formula; space group; system; method; remark; cell spin magnetic moment [μ_B]; maximum site-projected spin moment [μ_B]
orthorhombic InVO4; -; Zn substitutional on vanadium (Zn_V), 1 in 6; r2SCAN+rVV10; -; 3; 0.887
In6N4PAs; P3m1; O substituting for N (site 3 of 4), 1 in 12; HSE06 hybrid DFT; doubtful; 0.500; 0.107
chalcopyrite AgAlS2; -; Ni substitutional on Al (Ni_Al), 1 in 10; r2SCAN meta-GGA; -; 3; 1.506
ZrGeO4; I41/a; Li substituting for Ge, 1 in 10; r2SCAN+rVV10; -; 3; 0.516
BaTa2O6; P-31m; Ru substitutional on Ta (Ru_Ta), 25% Ru; MVS; -; 3.005; 2.198
chalcopyrite MgSiP2; -; Mo substitutional on Si (Mo_Si), 1 in 16; TM; -; 2.001; 1.343
Cs2KNiF6; Fm-3m; Rb substituting for Cs, 1 in 8; HSE06 hybrid DFT; -; 4; 0.907
CmO2; Fm-3m; Cl substitutional on O (Cl_O), 1 in 16; LDA+U; -; 49; 6.452
NaLiPo; P4/nmm; Sb substitutional on Po (Sb_Po), 1 in 8; DFT-LDA; doubtful; 0.002; 0.001
MgInAlO4; Cm; Cd substitutional on Al (Cd_Al) (4-fold site), 1 in 4; PBEsol+D3(BJ); -; 0.935; 0.123
K5PdO2Br; P4/mmm; neutral K self-interstitial (K_i), 36-atom cell; DFT-LDA; doubtful; 0.230; 0.017
Sr2LuBiO6; C2/m; Hf substitutional on Lu (Hf_Lu), 1 in 4; DFT (PBEsol); doubtful; 0.330; 0.027